First-principles data

crystal & space group & method & result \\
\hline
KMn$_2$Cr$_3$Te$_8$ & C2/m, no. 12 & r²SCAN+rVV10 & V$_{zz}$(K) 1.06 ×10²¹ V/m²; η$_Q$(K) 0.40; K quadrupolar coupling magnitude 1.54 MHz; frequency of the uppermost K NQR line 0.792 MHz; V$_{zz}$(Mn) -1.38 ×10²¹ V/m²; η$_Q$(Mn) 0.38 \\
Ti$_2$Rh$_2$Sn & P4/mbm, no. 127 & DFT (r2SCAN) & Bader partial charge averaged over Ti sites 1.46 e; Bader partial charge averaged over Rh sites -1.38 e; Bader partial charge averaged over Sn sites -0.15 e \\
V$_2$NiRh & I4/mmm, no. 139 & DFT (r2SCAN) & lightness (L*) 85; CIELAB a* (+ red, − green) 1; CIELAB b* 4; chroma (C*$_{ab}$) 4 \\
Na$_4$Rh$_3$IrS$_8$ & R$\bar{3}$m, no. 166 & DFT (r2SCAN) & minimum Ir–S interatomic distance 2.40 Å; minimum Rh–S interatomic distance 2.40 Å; minimum Na–S interatomic distance 2.84 Å \\
C14H40N12O12Pt2 & P-1 & r²SCAN+rVV10 & cohesion energy calculated with SO coupling 4.10 eV per atom \\
PON$_9$ & P2$_1$/c, no. 14 & r²SCAN+rVV10 & mean atoms-in-molecules (AIM) basin volume for P 3.5 Å3; mean atoms-in-molecules (AIM) basin volume for O 18.5 Å3; mean atoms-in-molecules (AIM) basin volume for N 13.8 Å3 \\
KBa4Sb3O & I4/mcm & r²SCAN+rVV10 & E_above_hull 0.0 meV atom⁻¹; crystal binding energy relative to isolated atoms 3.92 eV per atom; density ρ 4.98 g/cm3; formation energy with SOC -1.584 eV per atom \\
TlPuO & P4/nmm, no. 129 & DFT (r2SCAN) & mean atoms-in-molecules (AIM) basin volume for Tl 32.7 Å3; mean atoms-in-molecules (AIM) basin volume for Pu 20.8 Å3; mean atoms-in-molecules (AIM) basin volume for O 12.4 Å3 \\
Ca$_2$Cu$_3$Ga & P6$_3$/mmc, no. 194 & DFT (r2SCAN) & electronic density of states at the Fermi level N(E$_F$) 0.44 per eV per atom \\
Cs$_3$Eu$_2$I$_2$Br$_5$ & I4/mmm, no. 139 & r²SCAN+rVV10 & ΔE$_f$ -2.10 eV per atom \\
Ti$_5$Mn$_4$Au & P4/mmm, no. 123 & DFT (r2SCAN) & real part ε$_1$ of the complex permittivity for 633 nm light 6.6; ε$_2$ at 633 nm 23 \\
Ba2La4Sb3O2 & I4/mmm & r²SCAN+rVV10 & position of the reflectivity dip 620 nm; reflectance at the local minimum of the reflection spectrum 23 % \\
C$_{12}$H$_{14}$N$_2$O$_2$ & P$\bar{1}$, no. 2 & r²SCAN+rVV10 shifted to the HSE06 gap & real part of the refractive index at 589 nm with the electric field 26° off the a axis 1.55; index of refraction at 589 nm for light polarized 28° from the c-axis 1.96; 589 nm refractive index along an indicatrix axis inclined at 45° to b 2.36 \\
Sc$_6$MnNi$_5$ & Pmma, no. 51 & DFT (r2SCAN) & minimum Sc–Ni interatomic distance 2.62 Å; minimum Sc–Mn interatomic distance 2.81 Å \\
SrAg$_2$AuIn & Imm2, no. 44 & DFT (r2SCAN) & In quadrupolar coupling magnitude 127 MHz; frequency of the uppermost In NQR line 21.0 MHz \\
WPO$_5$ & P2$_1$2$_1$2$_1$, no. 19 & r²SCAN+U & electron effective mass along a 4.2 m0; electron mass parallel to the c-axis 11 m0; electron effective mass along the b axis 11 m0 \\
BiCuO$_2$ & R$\bar{3}$m, no. 166 & DFT (r2SCAN) & O 2p orbital occupancy per atom 5.1; centre of gravity of the occupied O 2p states with respect to the top of the valence band -4.07 eV \\
VCr$_2$Ir$_5$ & Immm, no. 71 & DFT (r2SCAN) & volume per atom 13.7 Å³/atom \\
RbLiPu$_2$S$_4$ & Cmcm, no. 63 & r²SCAN shifted to the HSE06 gap & real part of the refractive index for E ∥ a at 589 nm 2.58; refractive index along the b axis at 589 nm 2.37; n$_c$(589 nm) 2.47 \\
CsNa$_4$Cu$_3$Cl$_{12}$ & Im$\bar{3}$, no. 204 & r²SCAN+rVV10 & J$_s$ 0.017 T; spin polarization ratio at the Fermi level 33 % \\
CaPd$_6$Bi$_2$ & P$\bar{3}$m1, no. 164 & DFT (r2SCAN) & N_3d(E$_F$) of Ca in states/(eV·Ca atom) 0.22; N_4d(E$_F$) of Pd in states/(eV·Pd atom) 0.39; N_6s(E$_F$) of Bi in states/(eV·Bi atom) 0.094; N_6p(E$_F$) of Bi in states/(eV·Bi atom) 0.49 \\
Na$_2$YAcS$_4$ & P2/m, no. 10 & r²SCAN+rVV10 & minimum Y–S interatomic distance 2.77 Å; minimum Na–S interatomic distance 2.89 Å; minimum Ac–S interatomic distance 2.94 Å \\
CaNi$_2$In$_5$ & Immm, no. 71 & DFT (r2SCAN) & width of the hyperbolic region 0.00 eV; average interband contribution to Im(ε) in the 800–2500 nm range 39 \\
Hf2Pt2SnGe & Pm & DFT (r2SCAN) & ΔE$_f$ -1.06 eV per atom \\
Y$_2$MgNi$_3$Ge$_4$ & P$\bar{4}$m2, no. 115 & DFT (r2SCAN) & imaginary part of the dielectric constant due to interband transitions at 3 eV 11; imaginary part of the dielectric constant due to interband transitions at 5 eV 11 \\
Au$_{13}$Ga$_2$ & P$\bar{1}$, no. 2 & DFT (r2SCAN) & ρλ along the worst axis 18.8 ×10⁻¹⁶ Ω m² \\
CaNiVO(PO$_4$)$_2$ & Pnma, no. 62 & hybrid DFT (HSE06) & computed direct band gap 3.57 eV \\
Cs$_4$NaAg$_3$F$_{12}$ & I4/mmm, no. 139 & DFT (r2SCAN) & E_above_hull 0.0 meV atom⁻¹; crystal binding energy relative to isolated atoms 3.38 eV per atom; density ρ 5.25 g/cm3 \\
BaSrGaGe & Amm2 & DFT (r2SCAN) & V$_{zz}$(Ba) 2.04 ×10²¹ V/m²; η$_Q$(Ba) 0.37; Ba quadrupolar coupling magnitude 11.6 MHz; frequency of the uppermost Ba NQR line 5.95 MHz; V$_{zz}$(Sr) -3.22 ×10²¹ V/m²; η$_Q$(Sr) 0.48 \\
columbite-type nickel metavanadate & - & r²SCAN+U & Ni 3d orbital occupancy per atom 8.1; centre of gravity of the occupied Ni 3d states with respect to the top of the valence band -2.65 eV; V 3d orbital occupancy per atom 2.8; centre of gravity of the occupied V 3d states with respect to the top of the valence band -3.61 eV; O 2p orbital occupancy per atom 4.8; centre of gravity of the occupied O 2p states with respect to the top of the valence band -2.90 eV \\
Pd$_6$PtAg$_5$ & Immm, no. 71 & DFT (r2SCAN) & Pd 4d orbital occupancy per atom 9.4; occupied Pd 4d band centre relative to E$_F$ -2.10 eV; Pt 5d orbital occupancy per atom 9.1; occupied Pt 5d band centre relative to E$_F$ -2.52 eV; Ag 4d orbital occupancy per atom 9.8; occupied Ag 4d band centre relative to E$_F$ -4.26 eV \\
La2Ti2O5Se2 & C2/m & r²SCAN shifted to the HSE06 gap & RI (long-wavelength limit) 2.48; high-frequency dielectric constant 6.15; n(589 nm) 2.69; Δn(λ → ∞) 0.171; birefringence Δn at 589 nm 0.313; photon energy hν at the 1 per micron onset of direct absorption 2.03 eV \\